RPBE//rev-vdW-DF2 gives SiF<sub>2</sub>CH<sub>3</sub>* → CH<sub>3</sub>* + SiF<sub>2</sub>* on Mo(110) an activation energy (E<sub>a</sub>) relative to the adsorbed reactant state of 0.76 eV.
RPBE//rev-vdW-DF2 predicts that the formation of H* and I* from HI* on a γ-TiAl(110) slab terminated by its Al layer (remark: the path may rise further; only an estimate, as no saddle converged) has an activation energy (E<sub>a</sub>) relative to the adsorbed reactant state of 0.02 eV and an apparent activation energy relative to the gas-phase reactant of 0.04 eV.
rev-vdW-DF2 gives the surface reaction CH<sub>2</sub>_ads → CH_ads + H_ads on single-crystal Ir(111) (remark: this method missed its lab check; the saddle is mainly another motion than the bond's breaking) an activation energy (E<sub>a</sub>) relative to the adsorbed reactant state of 0.07 eV.
optB88-vdW//rev-vdW-DF2 predicts that the surface reaction RuO<sub>3</sub>(OH)_ads → RuO<sub>4</sub>_ads + H_ads on single-crystal Ru(0001) (remark: the same calculation in rev-vdW-DF2 missed its lab check) has an activation energy (E<sub>a</sub>) relative to the adsorbed reactant state of 0.97 eV.
RPBE//rev-vdW-DF2 predicts that the reaction C2H5* → CH3* + CH2* on W(110) has an activation energy (E<sub>a</sub>) relative to the adsorbed reactant state of 1.17 eV.
rev-vdW-DF2 gives the reaction cyclo[CCHCHCHCH]* → cyclo[CCCHCHCH]* + H* on Al/Ir-terminated IrAl(110) (remark: this method missed its lab check) an activation energy (E<sub>a</sub>) relative to the adsorbed reactant state of 0.47 eV.
RPBE//rev-vdW-DF2 predicts that CCC* dissociation into C2* and C* on the Al-terminated Al<sub>3</sub>Ti(110) surface (remark: the surface itself rearranges; the barrier may be too low, as DFT didn't follow the whole path) has an activation energy (E<sub>a</sub>) relative to the adsorbed reactant state of 2.60 eV.
rev-vdW-DF2 gives the reaction CH2N* → CH2* + N* on Si-terminated PtSi(011) (axes b < a < c) (remark: this method missed its lab check; the surface itself rearranges; a much lower path may exist) an activation energy (E<sub>a</sub>) relative to the adsorbed reactant state of 2.38 eV.